DFT results

crystal	space group	system	method	result
HfFeRhAl	F-43m	(110) surface, 6.5 Å film	PBEsol+DMFT	largest local d moment surviving at long times in the paramagnet 1.208 Bohr magnetons; highest instantaneous on-site magnetic moment of the d electrons 2.045 Bohr magnetons; quasiparticle mass enhancement 1.895
tetragonal BiTi	P4/nmm	2D sheet, 2L	PBEsol+DMFT	largest local d moment surviving at long times in the paramagnet 0.177 Bohr magnetons; highest instantaneous on-site magnetic moment of the d electrons 1.669 Bohr magnetons; quasiparticle mass enhancement 1.179
tetragonal AsCoPd₅	P4/mmm	neutral arsenic vacancy defect, 28 atoms per supercell	PBEsol+DMFT	largest local d moment surviving at long times in the paramagnet 1.900 Bohr magnetons; highest instantaneous on-site magnetic moment of the d electrons 2.001 Bohr magnetons
orthorhombic CrCuO₂	Cmcm	neutral copper vacancy defect, 32 atoms per supercell	PBEsol+DMFT	largest local d moment surviving at long times in the paramagnet 2.889 Bohr magnetons; highest instantaneous on-site magnetic moment of the d electrons 3.043 Bohr magnetons